Calculated properties

orthorhombic PdGe, (100)-oriented surface, 11.7 Å film / DFT-PBE / surface energy 1.26 J/m2
anatase-type SnO$_{2}$ (I4$_{1}$/amd, tetragonal), (110)-oriented surface, 5.7 Å film / rigid-ion Morse (force field) / surface energy 2.30 J/m2
PdAu (P4/nmm, tetragonal), (110)-oriented surface, 4.0 Å film / EAM (force field) / surface energy 1.33 J/m2
face-centered cubic Pt, (001)-oriented surface, 6.0 Å film / DFT (LDA) (remark: doubtful: it includes the strain energy of another functional's geometry) / surface energy 2.47 J/m2 [experiment: Pt (Fm-3m): mean surface energy 2.28 J/m² (at the melting point)]
Al$_{2}$PAs (P3m1, trigonal), (11$\bar{2}$0)-oriented surface, 7.9 Å film / DFT-PBEsol / surface energy 0.79 J/m2
TiReFeCo (P4mm, tetragonal), (110)-oriented surface, 4.2 Å film / DFT (LDA) / surface energy 2.65 J/m2
beta-Ga$_{2}$O$_{3}$ (C2/m, monoclinic), (100)-oriented surface, 11.9 Å film / CHGNet 0.3.0 (machine-learned potential) / surface energy 0.26 J/m2
Fe$_{3}$MnPtNi (P4mm, tetragonal), (110)-oriented surface, 3.6 Å film / MACE-MPA-0 (machine-learned potential) / surface energy 2.09 J/m2
YSc$_{5}$N$_{6}$ (C2/m, monoclinic), (100)-oriented surface, 20.6 Å film / PET-MAD-S 1.6 (machine-learned potential) / surface energy 1.60 J/m2
TiGeSi (Fdd2, orthorhombic), (010)-oriented surface, 4.3 Å film / rev-vdW-DF2 (remark: doubtful: it includes the strain energy of another functional's geometry) / surface energy 1.71 J/m2
rock-salt ZrC, (001)-oriented surface, 14.1 Å film / RPBE (remark: doubtful: it includes the strain energy of another functional's geometry) / surface energy 1.38 J/m2 [experiment: ZrC (Fm-3m): mean surface energy 0.9 J/m²]
MgFe$_{2}$O$_{3}$ (I4/mmm, tetragonal), (001)-oriented surface, 6.4 Å film / PET-OMat-S (machine-learned potential) / surface energy 0.63 J/m2
PdNiSi (P3m1, trigonal), (11$\bar{2}$0)-oriented surface, 4.0 Å film / SevenNet-0 (machine-learned potential) / surface energy 1.18 J/m2
stishovite (SiO2) (P42/mnm), (110) surface, 11.9 Å film / SevenNet-l3i5 (machine-learned potential) / surface energy 1.12 J/m2 [experiment: SiO2 (amorphous): mean surface energy 0.259 J/m² (296 K, heat of solution)]
MgHgSe$_{2}$ (R3m, rhombohedral), (11$\bar{2}$0)-oriented surface, 4.3 Å film / r2SCAN+D3(BJ) (remark: doubtful: it includes the strain energy of another functional's geometry) / surface energy 0.40 J/m2
CaCo$_{2}$As$_{2}$ (I4/mmm, tetragonal), (101)-oriented surface, 11.0 Å film / DFT-r2SCAN (remark: doubtful: it includes the strain energy of another functional's geometry) / surface energy 1.24 J/m2
TiBrCl (P4/nmm, tetragonal), (100)-oriented surface, 6.9 Å film / DFT-PBEsol (remark: doubtful: it includes the strain energy of another functional's geometry) / surface energy 0.33 J/m2
InBP2 (R3m), (11-20) surface, 3.6 Å film / DFT-PBEsol / surface energy 0.25 J/m2
HgCd2S2Se (P3m1), (11-20) surface, 4.2 Å film / PET-OMat-S (machine-learned potential) / surface energy 0.20 J/m2
cubic BaF$_{2}$, (111)-oriented surface, 7.2 Å film / DFT-PBE / surface energy 0.27 J/m2 [experiment: surface energy 0.28 J/m² (single crystal, (111) face, low temperature, cleavage)]
TaIrSi (Pnma, orthorhombic), (010)-oriented surface, 7.6 Å film / rev-vdW-DF2 (remark: doubtful: it includes the strain energy of another functional's geometry) / surface energy 3.13 J/m2
GaAl4As4Sb (R3m), (11-20) surface, 8.3 Å film / DFT-PBE / surface energy 0.58 J/m2
α-Ta2C (P-3m1), (10-10) surface, 13.4 Å film / DFT-PBEsol / surface energy 3.97 J/m2
InGaS3 (R3c), (11-20) surface, 6.4 Å film / DFT-PBEsol / surface energy 0.43 J/m2